With PBE0-D3(BJ)//ωB97X-D3(BJ), we obtain for the reactant complex of the gas-phase protolysis Ir(EtCp)(cod) + CH3OH → Ir(CH3O)(cod) + EtCpH (singlet; EtCpH: 1-ethylcyclopentadiene, cod: 1,5-cyclooctadiene) (remark: not checked against measurements) an enthalpy at 298 K with respect to the infinitely separated reactants of -26.4 kJ/mol.

With PBE0-D3(BJ)//ωB97X-D3(BJ), we obtain for the reactant complex of the gas-phase oxidative addition Rh(C2H4)(acac) + Si2H6 → Rh(C2H4)(SiH3)2(acac) (singlet; acac: acetylacetonate) (remark: not checked against measurements) an enthalpy at 298 K with respect to the infinitely separated reactants of -172.9 kJ/mol.

Calculations on the post-reactive complex for SiH2Cl2 + AlI3 → SiH2ClI + AlClI2 (ligand exchange, gas phase) (singlet state) with PBE0-D3(BJ)//ωB97X-D3(BJ) (remark: not checked against measurements) yield an enthalpy at 298 K with respect to the infinitely separated reactants of -39.5 kJ/mol.

With r2SCAN-D4//ωB97X-D3(BJ), we obtain for the pre-reaction complex of the gas-phase protolysis ZnCl2 + HCOOH → Zn(HCOO)Cl + HCl (singlet state) (remark: not checked against measurements) an enthalpy at 298 K with respect to the infinitely separated reactants of -84.4 kJ/mol.

With r2SCAN-D4//ωB97X-D3(BJ), we obtain for the reactant complex of the gas-phase ligand exchange MoHCp(CO)3 + AlH3 → MoH2(CO)3 + AlH2Cp (singlet state) (remark: not checked against measurements) an enthalpy at 298 K with respect to the infinitely separated reactants of -44.3 kJ/mol.

Calculations on the reactant complex of the gas-phase abstraction Nb(CH3O)5 + H → Nb(CH3O)4(HCHO) + H2 (doublet) with ωB97M-V//ωB97X-D3(BJ) (remark: not checked against measurements) yield an enthalpy at 298 K with respect to the infinitely separated reactants of 1.0 kJ/mol.

Calculations on an intermediate of the gas-phase oxidative addition Ni(CO)3 + SiH2Cl2 → Ni(SiH2Cl)Cl(CO)3 (singlet, with both the old and the new bonds, off the path) with ωB97M-V//ωB97X-D3(BJ) (remark: not checked against measurements) yield an enthalpy at 298 K with respect to the infinitely separated reactants of 30.7 kJ/mol.

With PBE0-D3(BJ)//ωB97X-D3(BJ), we obtain for the reactant complex of the gas-phase oxygen transfer Ir(C2H4)Cp + N2O → IrO(C2H4)Cp + N2 (singlet state) (remark: not checked against measurements) an enthalpy at 298 K with respect to the infinitely separated reactants of -92.6 kJ/mol.

With PW6B95-D3(BJ)//ωB97X-D3(BJ), we obtain for the intermediate complex on the reactant side of the transition state for the gas-phase insertion MoOCl4 + SiCl2 → MoO(SiCl3)Cl3 (singlet state) (remark: not checked against measurements) an enthalpy at 298 K with respect to the infinitely separated reactants of -43.0 kJ/mol.

With r2SCAN-D4//ωB97X-D3(BJ), we obtain for the reactant complex of the gas-phase ligand exchange Ir(C2H4)2Cp + AlCl3 → Ir(C2H4)2Cl + AlCpCl2 (singlet state) (remark: not checked against measurements) an enthalpy at 298 K with respect to the infinitely separated reactants of -118.5 kJ/mol.

With r2SCAN-D4//ωB97X-D3(BJ), we obtain for the product complex of the gas-phase protolysis Ir(Me-amd)(CO)2 + N2H4 → Ir(NH2NH)(CO)2 + HMe-amd (singlet; HMe-amd: N,N'-dimethylacetamidine, Me-amd: N,N'-dimethylacetamidinate) (remark: not checked against measurements) an enthalpy at 298 K with respect to the infinitely separated reactants of -32.5 kJ/mol.

With r2SCAN-D4//ωB97X-D3(BJ), we obtain for the reactant complex of the gas-phase reaction HfCp2Cl2 + C6H5OH → Hf(OC6H5)Cp2Cl + HCl (singlet; second reactant: a molecular model of a phenolic hydroxyl; surface modeled: an oxidised carbon mask, or a resist) (remark: not checked against measurements) an enthalpy at 298 K with respect to the infinitely separated reactants of -32.1 kJ/mol.